When InAl3P2Sb2 in R3m (+1% biaxial strain in the (0001) plane) is calculated with DFT-HSE06, the min. optical phonon freq. at Γ (imag. as negative) is 46.18 cm-1.

When Li2O in Pnma (+1.6% uniaxial strain along [100]) is calculated with DFT (LDA), the ΔE vs. the undeformed cell is 1.039 meV per atom and the uniaxial stress σ (positive in tension) is 2.937 GPa.

When KAlSbH in R3m is calculated with DFT-r2SCAN, the min. optical phonon freq. at Γ (imag. as negative) is 85.60 cm-1, the mean electronic dielectric constant ε∞ is 6.074, the isotropically averaged refractive index n(λ → ∞) is 2.465 and the ne − no is -0.627.

When WSTe in R3m (-0.5% biaxial strain in the (0001) plane) is calculated with rev-vdW-DF2, the theoretical lowest direct band-gap energy E_dir is 1.469 eV.

We ran PET-OMAD-S+D3(BJ) (machine-learned potential) on orthorhombic Cd3Mg2S5 in Imm2, No. 44 and found that its formation enthalpy is -1.00 eV/atom.

We ran DFT-PBEsol on rhombohedral Al5PSb4 in R3m, No. 160 and found that its formation enthalpy is -0.16 eV/atom.

When tetragonal BeCdP4Si2 in I-4, No. 82 is calculated with GLLB-SC, the directionally averaged hole effective mass (harmonic mean) is 0.342 m_e.

When tetragonal Na2TeO4 (sodium tellurate) in I4/mmm, No. 139 is calculated with DFT-r2SCAN, the formation enthalpy is -1.53 eV/atom. In experiments on Na2TeO4 (phase not stated), the formation enthalpy is -1270.7 kJ/mol (298 K).